Simulation summary

clean W(110) surface, reaction CoCp2 → C10H9Co* + H* (by C-H scission; CoCp2 = bis(cyclopentadienyl)cobalt), lateral cell area 1.13 nm², under 10 Pa of gas by transition-state theory on r2SCAN+rVV10 (remark: this method missed its lab check on sticking probabilities) => lg(k_rev/s⁻¹), T = 250 °C 2.5